First-principles data

BaSrTiRuO6 in P4mm, #99 by LAK (remark: doubtful) -> magnetic moment 0.20 μ_B/atom
Ta2CrMoP4 in P3m1, #156 by LDA -> mean density of states in a window of roughly ±0.2 eV centred on EF 0.542 states/eV per atom
TaNbN2 in P-6m2, #187, uniaxial strain ε = +4.5% along [11-20] by PET-OMat-S (machine-learned potential) -> energy difference ΔE with respect to the unstrained lattice 34.02 meV atom⁻¹, applied uniaxial stress (σ > 0 for tension) 21.48 GPa
zinc-blende gallium bismide, biaxially strained by -2% in the (110) plane by r²SCAN -> mean density of states in a window of roughly ±0.2 eV centred on EF 0.073 states/eV per atom
Sr2ZrTiO6 in P4mm, #99 by MACE-MPA-0 (machine-learned potential) -> cell volume per atom 13.7 A^3/atom
Ca3ZnO4 in Pm-3m, #221 by HSE06 -> theoretical minimum direct band gap 2.869 eV
AlPSe3 in R-3, #148, at the lattice parameters of FePSe3 by r2SCAN+rVV10 -> mean density of states in a window of roughly ±0.2 eV centred on EF 0.281 states/eV per atom
bcc elemental sodium by PBE -> bulk modulus 8 GPa; vs measured: bulk modulus = 6.3 GPa (299 K, direct isothermal compression)
GdZnTl in P6_3/mmc, #194 by MACE-MPA-0 (machine-learned potential) -> shear modulus (VRH average) 38.71 GPa, VRH-averaged elastic modulus E 94.45 GPa, elastic stiffness constant C11 120.2 GPa, elastic stiffness constant C12 35.78 GPa, elastic stiffness constant C13 32.46 GPa, elastic stiffness constant C33 76.50 GPa
KAlO2 in Fd-3m, on the lattice of RbAlO2 by PBE+SOC -> theoretical minimum direct band gap 2.983 eV
ScIn3N4 in Pm-3m, #221 by PBE -> unit cell dimension a 4.668 angstrom, ρ_calc 7.272 g/cc, mean NN distance 2.334 angstrom, d_min(In–first shell) 2.334 angstrom, longest In bond length in the first coordination shell 2.334 angstrom
Ga2BP3 in P3m1, #156 by PBEsol -> directional harmonic mean hole mass ⟨1/mh*⟩⁻¹ 0.240 mₑ, shear modulus (VRH average) 65.46 GPa, VRH-averaged elastic modulus E 161.3 GPa, elastic stiffness constant C11 183.3 GPa, elastic stiffness constant C12 54.41 GPa
Pb2ZrTiO6 (lead zirconate titanate 50/50) in Amm2, #38, biaxially strained by +1.5% in the (001) plane by PBE (remark: doubtful) -> electron effective mass m* 0.30 mₑ
Pb8S3Se5 in Pm, #6 by rev-vdW-DF2 -> d_min(Pb–first shell) 2.981 angstrom, longest Pb bond length in the first coordination shell 3.129 angstrom
Ge3S5Se in P3m1, #156, at the lattice parameters of Sn3S5Se by r2SCAN+D3(BJ)-ATM+SOC -> theoretical minimum direct band gap 0.463 eV
LuIn3 in Pm-3m by PBEsol -> mean density of states in a window of roughly ±0.2 eV centred on EF 0.421 states/eV per atom, shear modulus (VRH average) 28.50 GPa, VRH-averaged elastic modulus E 74.28 GPa, elastic stiffness constant C11 97.79 GPa, elastic stiffness constant C12 45.49 GPa, elastic stiffness constant C44 30.18 GPa
SrSc2HfO6 in Imm2, #44 by PBEsol -> directional harmonic mean hole mass ⟨1/mh*⟩⁻¹ 1.160 mₑ
Sr2TiRuO6 in I4/m, #87, biaxially strained by -3.6% in the (100) plane by PBE -> DOS spin polarization near EF -58.17 %, largest atomic spin magnetic moment 1.338 μ_B, average in-plane normal stress (+ tensile, − compressive) -13.16 GPa
HfSi2O6 in C222, #21 by PBE (remark: doubtful) -> directional harmonic mean hole mass ⟨1/mh*⟩⁻¹ 1.953 mₑ
rock-salt lanthanum monosulphide by PBE -> mean density of states in a window of roughly ±0.2 eV centred on EF 0.586 states/eV per atom, Fermi velocity averaged over the Fermi surface 6.799 10⁵ m/s, orientationally averaged unscreened plasma frequency 5.689 eV, directionally averaged resistivity–mean free path product 11.27 10⁻¹⁶ Ω m²
Ti3VGe4Si4 in Imm2, #44 by MACE-MPA-0 (machine-learned potential) -> ΔHf -0.29 eV atom⁻¹
Y3Sc4N7 in Cm, #8, biaxially strained by -1% in the (001) plane by SevenNet-l3i5 (machine-learned potential) -> cell volume per atom 12.8 A^3/atom
TiNbCN in R3m by PW91 (remark: doubtful: it includes the strain energy of another functional's geometry) -> ΔHf -1.08 eV atom⁻¹
Cu2ZnSnS3Se in P1, +2.4% uniaxial strain along [010] by r²SCAN -> unit cell dimension a 5.429 angstrom, b 5.619 angstrom, unit-cell parameter c 6.686 angstrom, ρ_calc 4.874 g/cc, mean NN distance 2.341 angstrom, d_min(Zn–first shell) 2.342 angstrom
rock-salt barium sulphide by SevenNet-0 (machine-learned potential) -> bulk modulus 37 GPa; vs measured: bulk modulus = 55.1 GPa (powder, isothermal, pressure derivative assumed 5.5, static compression)
RbV2O5 in Pmmn, #59 by r2SCAN+rVV10 -> theoretical band gap 0.54 eV
TaIrV in Pnma, #62 by PBEsol (remark: without LO-TO splitting) -> top zone-centre optical mode 330 1/cm
HfTiGe2 in Pmma, #51, ε_biax = +3% in the (001) plane, all other strains zero by PBEsol -> mean density of states in a window of roughly ±0.2 eV centred on EF 0.527 states/eV per atom, average in-plane normal stress (+ tensile, − compressive) 8.877 GPa
W3Mo4 in R3m, #160 by EAM (force field) -> bulk modulus 294 GPa
Ga2AlAs3 in I-4m2, #119, biaxially strained by +2% in the (001) plane by r²SCAN -> energy difference ΔE with respect to the unstrained lattice 6.740 meV atom⁻¹, average in-plane normal stress (+ tensile, − compressive) 2.300 GPa
ZrCr2Pd9 in I4/mmm, #139 by PBE -> cell volume per atom 15.5 A^3/atom
BaHfS3 (barium hafnium sulfide) in P3m1, #156 by r²SCAN -> directional harmonic mean hole mass ⟨1/mh*⟩⁻¹ 0.874 mₑ